{"formula": "NaCr3O8", "sg": "C2/m", "xc": "r2SCAN+U shifted to the HSE06 gap", "refractive index at 589 nm (at 15° from c)": 2.26, "refractive index at 589 nm (at 17° from a)": 2.30, "refractive index at 589 nm (nearly perpendicular to the ac plane)": 2.34}
{"formula": "SrLaMg2Ru", "sg": "P4/mmm", "xc": "r²SCAN", "mean Bader charge (Sr) [e]": 1.14, "mean Bader charge (La) [e]": 0.83, "mean Bader charge (Mg) [e]": 0.83, "mean Bader charge (Ru) [e]": -3.64}
{"formula": "Sc2CoGaSe", "sg": "P4/nmm", "xc": "r²SCAN", "electrons per atom (filled shells, Sc 3d)": 1.9, "band centre from the Fermi level (filled shells, Sc 3d) [eV]": -2.42, "electrons per atom (filled shells, Co 3d)": 7.8, "band centre from the Fermi level (filled shells, Co 3d) [eV]": -1.96, "electrons per atom (filled shells, Ga 4s)": 1.3, "band centre from the Fermi level (filled shells, Ga 4s) [eV]": -6.88}
{"formula": "SrSnF4", "sg": "P4/nmm", "case": "119Sn Mössbauer spectroscopy", "xc": "r2SCAN+rVV10", "isomer shift against CaSnO3 or SnO2 (Sn) [mm/s]": 3.12, "quadrupole splitting (Sn) [mm/s]": 2.29, "field gradient Vzz (Sn) [×10²¹ V/m²]": -27.7, "field gradient's asymmetry (Sn)": 0.00}